Within PBEsol+DMFT, the (110) surface of ZrNbRu2 (Fm-3m) (6.7 Å film) is found to have a largest lasting magnetic moment of any d shell in the paramagnetic regime of 0.145 μ_B, a maximum equal-time d-shell moment of 1.758 μ_B and a quasiparticle mass enhancement factor m*/mb of 1.123.
A neutral sulfur-on-tin antisite defect (S_Sn) in VSnS3Te (P3m1, trigonal) (24-atom supercell, referenced to the pure elements) was studied in rVV10, where its formation energy equals 2.51 eV.
CaCu7O12 (Im-3) was studied in HSE06, where its DOS near EF (about ±0.4 eV) equals 0.232 states/eV per atom.
Within r²SCAN, bromine at the phosphorus position (BrP) in La4GePTe2 (P2/m, monoclinic) (substitution level 1/4) is found to have a cell parameter a of 7.699 Å, a unit-cell parameter b of 4.462 Å, a c-axis lattice parameter of 7.891 Å, a mean dopant–neighbour distance over the 6 closest atoms of 3.222 Å and a change in average atomic volume of 0.338 %.
Within PET-MAD-S 1.6 (machine-learned potential), Ga2Se5 (I4/m, tetragonal) is found to have a ΔHf of -0.46 eV atom⁻¹.
Within r²SCAN, UPtSn (P-62m, hexagonal) (remark: doubtful: it includes the strain energy of another functional's geometry) is found to have a ΔHf of -0.73 eV atom⁻¹.
Within PBEsol, the neutral cobalt vacancy (VCo) (next to 8 Co, 1 Nb, 1 Ta and 2 Ti) in TiTaNbCo9 (Amm2, orthorhombic) (24-atom host supercell) is found to have a DOS near EF (about ±0.4 eV) of 1.267 states/eV per atom.
The neutral titanium vacancy (VTi) (14-fold site) in Ti6Al2P (P-62m, hexagonal) (54-atom host supercell) was studied in MS0, where its DOS near EF (about ±0.4 eV) equals 0.864 states/eV per atom.
KVN2 (I41/amd, tetragonal) was studied in HSE06, where its calculated energy band gap equals 1.31 eV.
Mn2CuCoSe4 (P-42m) was studied in rSCAN (remark: doubtful), where its volume per atom equals 22.9 Å³/atom.
Within PBEsol, a Ta2Mo5(001) slab (I4/mmm, tetragonal) (film thickness 11.1 Å) is found to have a surface energy γ of 4.10 J m-2.
CoPt8 (I4/mmm, tetragonal) was studied in r²SCAN, where its DOS near EF (about ±0.2 eV) equals 1.036 states/eV per atom, its spin polarization ratio near the Fermi energy equals -16.95 % and its maximum spin magnetic moment on a single atom equals 2.344 μ_B.
A neutral Ta vacancy (next to 5 Ta and 3 W) in Ta3W2Mo (Pm) (36-atom cell, from the pure elements) was studied in optB88-vdW (remark: doubtful: it includes the strain energy of another functional's geometry), where its formation energy equals 3.43 eV.
La4Pt3AuGe8 (Cm, monoclinic) was studied in r²SCAN, where its volume per atom equals 21.5 Å³/atom.
Within r2SCAN+SOC, carbon at the oxygen position (CO) (site 1 of 4) in Ba2Nb5O9 (P4/mmm, tetragonal) (substitution level 1/18) is found to have a DOS near EF (about ±0.4 eV) of 0.252 states/eV per atom.
Sr19LaPd8In4 (Cm, monoclinic) was studied in vdW-DF-cx, where its DOS near EF (about ±0.4 eV) equals 0.593 states/eV per atom.
a MgRh2Al(110) slab (P4/mmm, tetragonal) (film thickness 10.6 Å) was studied in HSE06, where its work function Φ equals 4.44 eV.
Radium at the cesium position (RaCs) in CsZn4As3 (P4/mmm, tetragonal) (substitution level 1/4) was studied in OFR2, where its calculated gap between the highest occupied and lowest unoccupied levels equals 0.000 eV.
Within r²SCAN, Pd7InSb2As2 (C2/m, monoclinic) is found to have a DOS near EF (about ±0.4 eV) of 0.330 states/eV per atom.
a Mg3La3PdAu2(10-10) slab (P-62m, hexagonal) (film thickness 13.4 Å) was studied in r2SCAN+SOC, where its DOS near EF (about ±0.2 eV) equals 0.879 states/eV per atom.
Within r2SCAN+SOC, the neutral lanthanum vacancy (VLa) (8-fold site) in La3YGa4 (P4/mmm, tetragonal) (32-atom host supercell) is found to have a DOS near EF (about ±0.4 eV) of 0.627 states/eV per atom.
ordered ZrIn0.5Al0.5 (I4/mmm, tetragonal) was studied in PET-OMat-S (machine-learned potential), where its bulk modulus K equals 96 GPa.
CaZrO3 (R3c, rhombohedral) was studied in HSEsol, where its calculated energy band gap equals 5.97 eV.
Sulfur at the selenium position (SSe) in Cu2PSe4 (I-42m, tetragonal) (substitution level 1/20) was studied in BEEF-vdW (remark: doubtful: it includes the strain energy of another functional's geometry), where its substitution energy equals -0.30 eV.
Within vdW-DF-cx, a Ti4Pd4Zn(001) slab (I4/mmm, tetragonal) (film thickness 5.7 Å) (remark: doubtful: it includes the strain energy of another functional's geometry) is found to have a surface energy γ of 2.26 J m-2.
Cu2CdO4 (Fd-3m, cubic) was studied in LDA, where its DOS near EF (about ±0.4 eV) equals 0.973 states/eV per atom.
Ti2TaBi (P4/mmm, tetragonal) was studied in PBEsol, where its ΔHf equals -0.14 eV atom⁻¹.
Within PBEsol, Ti6Ga2C (Fm-3m) is found to have a DOS near EF (about ±0.4 eV) of 1.072 states/eV per atom and a maximum spin magnetic moment on a single atom of 0.180 μ_B.
a RhAu3Cu4(100) slab (C2/m, monoclinic) (film thickness 10.0 Å) was studied in r²SCAN, where its DOS near EF (about ±0.2 eV) equals 0.375 states/eV per atom.
Within HSE06, a neutral interstitial hydrogen atom (H_i) in Ca2Pt4NiGe3 (P-4m2, tetragonal) (30-atom supercell, referenced to the pure elements) (remark: doubtful: it includes the strain energy of another functional's geometry) is found to have a formation energy of -0.05 eV.
Within WC, La2Pt4Al3Si (P-4m2, tetragonal) is found to have a DOS near EF (about ±0.4 eV) of 0.607 states/eV per atom.
Zr4AuGaN2 (P-6m2, hexagonal) was studied in BEEF-vdW, where its calculated energy band gap equals 0.00 eV.